Calculated properties

bare W(110) slab, reaction C2H5S* → C2H5* + S* at a full inhibitor layer of ethanethiol (bound by EtSH → C2H5S* + ½ H2; 6.1 per nm²), lateral cell area: 1.48 nm² / rev-vdW-DF2//r²SCAN+rVV10 (remark: r2SCAN+rVV10 missed its lab check on layers' densities and losses; other bonds change too) / activation barrier 0.55 eV
gaseous InHI, name: hydridoiodoindium / r²SCAN-D4//ωB97X-D3(BJ) (remark: not checked against measurements) / first vertical ionization energy 7.98 eV / adiabatic ionization energy (AIE) 7.17 eV / adiabatic electron affinity (AEA) 2.21 eV
alpha-Al2O3 (R-3c), missing oxygen atom adjacent to a substitutional carbon impurity at the aluminum site (V_O–C_Al), defect charge +3, C1 point symmetry / PBEsol at r²SCAN's lattice / interatomic distance d_C–O from the defect C, averaged over 3 adjacent O atoms 1.296 Å
amorphous Si3N4 with 4.3×10¹⁴ cm⁻² NH2 and 4.3×10¹⁴ cm⁻² NH, reaction N-H* + Hf(NMe2)4 → N-Hf(NMe2)3* + HNMe2 (Hf(NMe2)4 = tetrakis(dimethylamido)hafnium) at a full inhibitor layer of hexafluoroacetylacetone (enol) (bound by Hhfac + NH2* → C5HO2F6* + NH3; 1.7 per nm²), lateral cell area 1.16 nm², under 10 Pa of gas / transition-state theory on r²SCAN+rVV10 (remark: not checked against measurements; its edge-sharing tetrahedra may be unusually reactive; one patch of a glass that a learned potential made; the slab has a lower form; with estimated vibrations) / Arrhenius E_a of the reaction from the adsorbed state at 250 °C 1.83 eV / log10 of the attempt frequency for reaction from the adsorbed state in s⁻¹ at 250 °C 8.6 / decadic logarithm of the rate coefficient in s⁻¹ for reaction out of the adsorbed state at 250 °C -9.0 / log10 of the reaction probability at 250 °C -21.9
gaseous NCO⁻, singlet, anion of: the neutral radical of the isocyanato ligand / ωB97X-D3(BJ) / N partial atomic charge (Hirshfeld) -0.57 e / C partial atomic charge (Hirshfeld) 0.00 e / O partial atomic charge (Hirshfeld) -0.43 e
aqueous reaction CH3COOH + In(OH)2(OIn(OH)2(H2O))(H2O) → In(OH)2(OC(O)(CH3))(H2O) + In(OH)3(H2O), 1 M undissociated species in pure water, implicit solvent only / r²SCAN-D4/SMD//B3LYP-D4 (remark: checked against only a few measurements) / Gibbs free energy change for the reaction at 25 °C 11.6 kJ/mol
NbN (P-6m2), hydrogen hopping between interstitial positions / r²SCAN+rVV10 on rescaled r²SCAN geometries (remark: not checked against measurements) / 3D migration energy barrier E_m without zero-point correction 2.25 eV / migration energy E_m for three-dimensional diffusion including r2SCAN ZPE 2.26 eV
the aqueous cleavage of the Si-O bond of Si(CH3)(OH)2-OSiH3 (a cluster model of a low-k organosilicate) by OH⁻ with N(CH3)4⁺, 3 further explicit waters, etchant at 1 mol/L, its parts already together, associative path / ωB97M-V/C-PCM//B3LYP-D4 (remark: this method missed its lab check) / ΔG(separated reactants → reactant complex) at 25 °C -24.6 kJ/mol / ΔG_TS1 relative to the sum of the isolated reactants (Si–O bond making, T = 25 °C) 34.7 kJ/mol / relative Gibbs energy of the intermediate adduct (25 °C, separated reactants taken as zero) 14.3 kJ/mol / Gibbs free energy change ΔG on going from the separated reactants to the second TS (Si–O scission) at 25 °C 25.5 kJ/mol / ΔG of the product complex vs. separated reactants (25 °C) -36.6 kJ/mol
gas-phase reaction GaH3 + HF → GaH2F + H2 / CCSD(T)//PBE0-D3(BJ) / enthalpy of reaction at 298 K -83.4 kJ/mol
one Ti atom on a perfect, vacancy-free 1H-WSe2 ML sheet (freestanding), adsorption minimum, periodically repeated 81-atom sheet / r²SCAN+rVV10 / HOMO energy relative to the vacuum level on the atom's side -3.82 eV / E_LUMO vs. vacuum level on the side with the atom -3.50 eV
Ta (Im-3m), pure shear stress on the (110) plane in the [1-10] direction / DFT-r2SCAN (remark: this method missed its lab check; the functionals may not fail in the same way) / ideal shear strength (first maximum of the true stress) 4.72 GPa / ratio of ideal shear strength to shear modulus 0.094
Rh(111) (clean surface), N atom (bonded to H and 2 C, and to Rh of the surface) of intact adsorbed pyrrole, adsorbed at an areal density of 1.01/nm² / r²SCAN on r²SCAN+rVV10 geometries / N Bader charge (ground state) -1.16 e / QTAIM charge of N in the presence of the core hole, including the hole's charge -1.19 e / change in adsorbate Bader electron population from the ground state to the core-hole state (overestimates electron transfer) 0.75
antipolar orthorhombic (Pbca) ZrO2 doped with 3.12 cat.% Mg, charge-compensated by oxygen vacancies on 1.56% of the O sites, in-plane cell vectors of the polar phase's (111) plane scaled by -2% biaxial strain, own orientation of lowest energy, one special quasi-random Zr31MgO63 cell / HSE06 on r²SCAN+rVV10 geometries (remark: not checked against measurements) / calculated band-gap energy (counting any defect levels) 5.27 eV
Si(OEt)4 adsorbed on bare InP(110), non-dissociative adsorption, θ = 0.68 nm⁻² / ωB97M-V//r²SCAN+rVV10 (remark: the same calculation in r2SCAN+rVV10 missed its lab check) / binding energy to the surface (negative if bound) -1.66 eV
gaseous ClCO, name: chloroformyl radical / ωB97M-V//ωB97X-D3(BJ) (remark: not checked against measurements) / first vertical ionization energy 10.05 eV / vertical electron affinity 1.46 eV / AEA (anion consists of loosely bound fragments) 3.44 eV / E(neutral) − E(anion) at the optimised anion geometry (weakly bound fragments) 3.73 eV
reaction Ru(dmbd)(CO)* → Ru(CO)* + dmbd* on Ru/Si-terminated CsCl-type RuSi(110), dmbd: 2,3-dimethylbutadiene / harmonic transition-state theory on RPBE//rev-vdW-DF2 / 200 °C forward rate constant, log10(k/s⁻¹) -6.5 / 300 °C forward rate constant, log10(k/s⁻¹) -2.8 / 400 °C forward rate constant, log10(k/s⁻¹) -0.2 / log10(k_rev/s⁻¹) at 300 °C, per site at unit coverages 9.4
clean TiN(100), reaction Ru(dmbd)(CO)3 → RuC9H10O3* (in which its C bonds to the surface's N; Ru(dmbd)(CO)3 = tricarbonyl(2,3-dimethylbutadiene)ruthenium), lateral cell area: 1.16 nm² / optB88-vdW//r²SCAN+rVV10 (remark: r2SCAN+rVV10 missed its lab check on barriers) / activation energy from the adsorbed state 0.72 eV / E_TS relative to the separated reactants -0.80 eV
dissociative ionization of gaseous RhH(PF3)4 into Rh(PF3)4 + H⁺ + 2 e⁻ by electron impact / ωB97M-V//ωB97X-D3(BJ) (remark: not checked against measurements) / E_th (thermochemical, 0 K) 16.70 eV
AlCp adsorbed on Al-terminated Al3Ti(110) / detailed balance with unit sticking on r²SCAN+rVV10//rev-vdW-DF2 (remark: the same calculation in rev-vdW-DF2 missed its lab check on binding energies) / log10(k_des/s⁻¹) at 200 °C -7.8 / log10(k_des/s⁻¹) at 300 °C -3.7 / log10(k_des/s⁻¹) at 400 °C -0.8
amorphous In2O3, O atom (bonded to 4 In; 2.94 Å from the defect) at interstitial H (charge -1; as H on metal; nearest metals In at 1.8 Å, In at 1.9 Å, In at 3.2 Å, In at 3.3 Å and In at 3.4 Å) / DFT-r2SCAN (remark: not checked against measurements; a learned potential made the glass; usually not the lowest form at this charge; includes a lasting rearrangement of the glass; without the cell's charged background, about 0.2 eV higher per unit of positive charge; with the core hole its sign may differ) / O 1s XPS binding energy shift (initial-state approximation) referenced to the mean of all O sites in the defect-free film -0.01 eV / O 1s BE shift (initial state only, same atom, defective minus pristine) -0.50 eV
gas-phase electron–POBr3 collision process yielding the PBr3⁺ fragment ion, a neutral O atom and 2 free electrons / ωB97M-V//ωB97X-D3(BJ) (remark: not checked against measurements) / E_th (thermochemical, 0 K) 14.40 eV
LuAgSn (P63mc), r2SCAN structure / HSE06 + Boltzmann transport with a constant mean free path (remark: the same calculation in r2SCAN missed its lab check; the mean Hall coefficient's sign depends on the scattering that is assumed; so anisotropic that a polycrystal's value can lie far from the mean) / ordinary Hall coefficient for B ∥ a and ω_cτ ≪ 1 at 295 K (R_H < 0 for electrons) -20.5 ×10⁻¹⁰ m³/C / low-field ordinary Hall coefficient R_H at 295 K for B ∥ c -0.228 ×10⁻¹⁰ m³/C / ordinary R_H at 295 K (low-field limit, directional average, negative if electron-like) -13.7 ×10⁻¹⁰ m³/C
the gas-phase dissociative electron attachment e⁻ + SiMe2(OH) → SiMe(OH) + CH3⁻ / CCSD(T)//ωB97X-D3(BJ) (remark: not checked against measurements) / E_th (thermochemical, 0 K) 2.12 eV
reaction Ti(CH3)Cl3(g) + 7/6 Si3H8(g) → TiSi2(s) + 3/2 SiCl2(g) + 25/6 H2(g) + CH4(g) / rev-vdW-DF2 (remark: this method missed its lab check, putting depositions too far uphill) / ΔE_el for the reaction 0.37 eV / Δ_rG at 200 °C, p_i = 1 bar for every gas -2.01 eV / Δ_rG at 300 °C, p_i = 1 bar for every gas -2.47 eV / Δ_rG at 400 °C, p_i = 1 bar for every gas -2.93 eV